According to r²SCAN + Boltzmann transport (3- and 4-phonon and isotope scattering), ZnInGaO4 (No. 160) (modeled as an ordered crystal) (remark: not checked against measurements; the real, disordered material conducts heat much less well) has a lattice thermal conductivity perpendicular to the c axis at room temperature of 27.3 W/mK and a c-axis lattice thermal conductivity κL at room temperature of 19.6 W/mK.